{"formula": "LiHgSeH", "sg": "R-3m, rhombohedral", "xc": "PBEsol0", "theoretical Eg^dir [eV]": 2.303}
{"formula": "MgPb2I6", "sg": "C2/m, monoclinic", "xc": "PET-OMat-S (machine-learned potential)", "remark": "doubtful: it includes the strain energy of another functional's geometry", "ΔHf [eV atom⁻¹]": -0.9}
{"formula": "Ag8In2SnPbSb4", "sg": "Cmmm", "xc": "r²SCAN+SOC", "ΔHf [eV atom⁻¹]": 0.2}
{"formula": "GeSiC", "sg": "P-3m1", "case": "-1.2% biaxial strain in the (0001) plane", "xc": "r²SCAN+rVV10", "electronic DOS in a window of about ±0.2 eV centered on the Fermi energy [states/eV per atom]": 0.161, "E_strained − E_unstrained [meV atom⁻¹]": 4.973, "mean biaxial stress (tension positive) [GPa]": -4.442}
{"formula": "MgZnAg4Si2S8", "sg": "Amm2, orthorhombic", "xc": "DFT (PBEsol)", "theoretical Eg^dir [eV]": 1.220}
{"formula": "Cs2CrOBr5", "sg": "I4mm, tetragonal", "xc": "r²SCAN+rVV10", "net magnetization [μ_B/atom]": 0.1}
{"formula": "La2PAs", "sg": "Fd-3m, cubic", "xc": "PET-OMat-S (machine-learned potential)", "incompressibility [GPa]": 68}
{"formula": "dizirconium silicide", "sg": "P4/nmm, tetragonal", "xc": "DFT (PBEsol)", "second-order elastic constant C33 [GPa]": 296.3, "second-order elastic constant C44 [GPa]": 75.86, "polycrystalline Poisson's ratio ν (Hill average)": 0.278, "polycrystalline longitudinal elastic wave velocity vl [km s⁻¹]": 5.975, "transverse sound velocity vt of the polycrystalline aggregate [km s⁻¹]": 3.313, "ΘD (elastic) [K]": 411.9}
{"formula": "MgTaRuIr", "sg": "F-43m, cubic", "xc": "MACE-MPA-0 (machine-learned potential)", "remark": "without LO-TO splitting", "highest optical phonon frequency at Γ [cm^-1]": 330}
{"formula": "TiNbCr2N4", "sg": "Pmm2, orthorhombic", "case": "pressurized to 4.5 GPa", "xc": "DFT (PBEsol)", "R(589 nm) [%]": 56.72, "refractive index n (λ = 589 nm)": 2.624, "589 nm extinction coefficient": 3.334, "refractive index n (λ = 193 nm)": 2.435, "193 nm extinction coefficient": 1.902}
{"formula": "Sr2VO3", "sg": "C2/m, monoclinic", "xc": "rMS-RPBEl", "largest on-site spin moment [μ_B]": 2.464}
{"formula": "LiPd2Zn", "sg": "Fm-3m, cubic", "xc": "DFT (PBEsol)", "electronic DOS in a window of about ±0.2 eV centered on the Fermi energy [states/eV per atom]": 0.174, "mean carrier speed at the Fermi energy [10⁵ m/s]": 10.28}
{"formula": "molybdenum trioxide", "sg": "Cmcm, orthorhombic", "case": "under uniaxial strain of +1% in the [100] direction", "xc": "r²SCAN+rVV10", "longest O bond length in the first coordination shell [Å]": 1.935, "mean lateral strain ε_lat [%]": -0.150}
{"formula": "YGe3", "sg": "Cmcm, orthorhombic", "case": "-1% (100) biaxial strain", "xc": "DFT (PBEsol)", "cell volume per atom [A^3/atom]": 20}
{"formula": "Pd2S3", "sg": "R-3, rhombohedral", "xc": "HSE06 hybrid DFT", "remark": "doubtful: it includes the strain energy of another functional's geometry", "ΔHf [eV atom⁻¹]": -0.2}
{"formula": "Ni3Fe", "sg": "I4/mmm", "case": "on the lattice of Ni3Al", "xc": "optB86b-vdW", "net magnetization [μ_B/atom]": 1.1, "expt.": "unstrained Ni3Fe (Cu3Au type, Pm-3m): saturation moment per atom 1.2 μB (0 K, ordered state)"}